DFT results

Task: estimate the rev-vdW-DF2 result for the reaction MoH2Cp2* → MoHCp2* + H* on Si-terminated tetragonal MoSi2(112) precovered with 3.0 (Cp) per nm² (1.65 nm² cell) (remark: this method missed its lab check on clean surfaces' barriers; the search may have missed a lower arrangement of the layer; any barrier to entering the layer is left out).
Answer: ETS − E(gas-phase reactant) -0.23 eV

Task: estimate the r2SCAN ΔSCF result for the Be-S pair (BeAl–SN) in AlN (charge 0, atom: Al with 3 N at 1.85 to 1.86 Å and 1 S at 2.24 Å, 2.2 Å from the defect) (remark: such values missed their lab check, which had only other elements).
Answer: Al 2p BE shift vs. pristine crystal 0.17 eV, initial-state component of the aluminum 2p XPS chemical shift, referenced to the defect-free host 0.27 eV and screening contribution to the Al 2p binding-energy shift with respect to the pristine crystal -0.10 eV

Task: estimate the HSE06-D3(BJ)//r2SCAN+rVV10 result for the etch step CF3I(g) → CF3 (near the surface, with no covalent bond to it) + I (on 2 Ni) (CF3I breaking its C-I bond) on clean NiO(100) (1.38 nm² cell) (remark: not checked against measurements; no Hubbard U; other bonds change too).
Answer: relative energy of the most energetically favourable product found for the same dissociation (separated reactants taken as zero, bonding possibly unlike that in the equation) -1.80 eV

Task: estimate the RPBE at r2SCAN's lattice result for interstitial C in zinc-blende GaAs [F-43m] (charge +1, C2v symmetry, local vibrational mode: the highest of 2, mainly a stretch of Ga-C).
Answer: harmonic vibrational frequency (64-site supercell, single k-point) 730 cm^-1

Task: estimate the r2SCAN+rVV10 result for Ge(110), with one H on each top Ge atom, after adsorbing 4.4 HCl per nm² (1.36 nm² cell) (remark: a rebuilt layer, which a real surface needn't reach).
Answer: mean Bader charge of added Cl bonded to 1 Ge -0.57 e and mean Cl-Ge bond length for added chlorine bonded to 1 Ge 2.176 Å

Q: What does r2SCAN give for an O atom (bonded to 2 In and 2 Ga; 3.85 Å from the defect) at an O vacancy holding two H (charge 0; as two H on metals; the missing O was bonded to 3 In and 1 Ga; nearest metals In at 2.1 Å, Ga at 2.2 Å, In at 2.4 Å, In at 2.4 Å and Ga at 3.7 Å) in amorphous InGaZnO_x (In/Ga/Zn molar ratio 3/2/1) (remark: such values missed their lab check; a learned potential made the glass)?
A: The C_Q (e²qQ/h) of ¹⁷O is -1.27 MHz and the asymmetry parameter of the nuclear quadrupole interaction is 0.68.

Q: What does r2SCAN-D4/SMD//B3LYP-D4 give for the wet-etch step in which H3PO4 in water breaks the Al-As bond of the AlAs cluster model Al(OH)2(H2O)-AsH2 (3 further explicit waters, etchant at 1 mol/L, a path on which the metal first binds the new group) (remark: this method missed its lab check; the change with temperature is unreliable; the metal has fewer neighbors than in many solids, so may react far more easily than its film; the metal may hold too few waters; ωB97M-V's barriers on metals are below measured ones)?
A: The log₁₀(k_TST/s⁻¹) per bond (80 °C, [etchant] = 1 M) is 6.9 and the log₁₀(k_TST/s⁻¹) per bond (160 °C, [etchant] = 1 M) is 7.8.

Task: estimate the r2SCAN+rVV10 result for a neutral S atom on As's site in clean GaAs (110) facet (1.35 nm² cell) (remark: this method missed its lab check; may include the trapping of the dopant's carrier).
Answer: segregation energy from the sixth atomic layer to the top atomic layer, negative if favourable -0.94 eV, 6th-to-2nd-layer segregation energy, negative when segregation is favoured -0.46 eV, segregation energy, 6th atomic layer → 3rd atomic layer (negative = favourable) -0.25 eV and E(layer 4) − E(layer 6) -0.23 eV

Task: estimate the r2SCAN+rVV10 result for an intact Hf-O bond near the interface of amorphous HfO2 on single-layer MoS2 (2.1 Å into the amorphous HfO2 from interface 1, total charge 0, reaction: Hf-O + HF → Hf-F + H-O) (remark: one path at one site in one model; a doubtful saddle; no saddle lies above both ends; not checked against measurements).
Answer: ΔETS vs. neutral site + HF(g) 0.12 eV

Task: estimate the r2SCAN on HSE06 geometries result for the Al-Be pair (AlGa–BeGa) in beta-Ga2O3 [C2/m, #12] (charge +1, spin 1, on the Ga site with 4 O at a mean 1.84 Å and the Ga site with 6 O at a mean 2.00 Å, about C1 symmetry, nucleus: Al with 6 O at 1.89 to 2.00 Å, part of the defect, 4.58 Å from the atom with the most spin).
Answer: ²⁷Al quadrupolar coupling constant 2.18 MHz and net unpaired spin inside the atomic Voronoi polyhedron 0.000 electrons

Task: estimate the ωB97X-D3(BJ) result for the reactant complex of the gas-phase abstraction Rh(Me-amd)(CO)2 + NH2 → Rh(CH3NC(CH3)NCH2)(CO)2 + NH3 (doublet; Me-amd: N,N'-dimethylacetamidinate).
Answer: C–H separation for the bond that undergoes scission in the reaction 1.10 Å, C–H Mayer BO (bond cleaved in the reaction) 0.94, r_N–H (bond formed during the reaction) 2.85 Å and Mayer bond order of the N–H bond formed in the reaction 0.00

Task: estimate the r2SCAN-D4/SMD//B3LYP-D4 result for the Si–Br bond-breaking reaction of Si(SiH3)3–Br, a cluster model for Si following halogen-based etching, with HF2⁻(aq) (4 further explicit waters, etchant at 1 mol/L, associative path) (remark: this method missed its lab check; rough, as its top isn't a saddle).
Answer: ΔG‡(25 °C, largest rise from reactants or any earlier minimum) 23.2 kJ mol⁻¹ and log₁₀(k_TST/s⁻¹) per bond (25 °C, [etchant] = 1 M) 8.7

Q: What does transition-state theory on HSE06-D3(BJ)//r2SCAN+rVV10 give for the reaction O-H* + Si(OEt)4 + H2O → O-Si(OEt)3* + EtOH + H2O (first ligand exchange) on hydroxylated α-cristobalite SiO2(101) (single silanols, 4.9 OH/nm²) (1.63 nm² cell) (remark: r2SCAN+rVV10 missed its lab check on barriers; a higher saddle may lie on the way)?
A: The lg(k/s⁻¹) for passage over the barrier from the adsorbed state at 100 °C is -5.4, the lg(k/s⁻¹) for passage over the barrier from the adsorbed state at 200 °C is -1.8, the lg(k/s⁻¹) for passage over the barrier from the adsorbed state at 300 °C is 0.5 and the lg(k/s⁻¹) for passage over the barrier from the adsorbed state at 400 °C is 2.2.

Q: What does rev-vdW-DF2 give for HCOOH* dissociation to CHOH* and O* on the Rh(111) surface at a Cp precoverage of 1.9 nm⁻² (1.57 nm² cell) (remark: this method missed its lab check on clean surfaces' barriers; the clean surface's cell may differ in width)?
A: The ETS(covered) − ETS(clean), both relative to the gas phase is -0.06 eV.

Task: estimate the RPBE on r2SCAN+rVV10 geometries result for one Hf atom on substrate-free monolayer 1H-WSe2 with a W-centred vacancy complex that includes all six Se neighbours, three from each face (remark: the same calculation in r2SCAN+rVV10 missed its lab check; may not be converged; includes a lasting relaxation of the sheet; the empty opening is metastable).
Answer: ΔETS for atom permeation, referenced to the gas-phase atom -8.11 eV and energy of the penetration transition state referenced to the adatom on the pristine sheet -7.13 eV

Task: estimate the r2SCAN+rVV10 with PBEsol's Born charges and ε∞ result for a perovskite cell of 8 SrTiO3 units with co-substitution of 4 Sr by Ba and 4 Ti by Hf (one quasi-random cell, stress-free, space group Cc, pseudocubic axes a ≤ b ≤ c, single domain at 0 K and fixed strain) (remark: this method missed its lab check; omits the quantum motion that keeps real SrTiO3 non-polar).
Answer: smallest eigenvalue of the static dielectric tensor 43.9, intermediate principal static relative permittivity 46.5 and maximum principal static relative permittivity 58.2